Simulation summary

1. CrPt6Al (space group P4/mmm, No. 123): DFT-r2SCAN states at the Fermi level 1.08 per eV per atom
2. Ti8V2Fe (space group C2/m, No. 12): DFT-r2SCAN states at the Fermi level 0.67 per eV per atom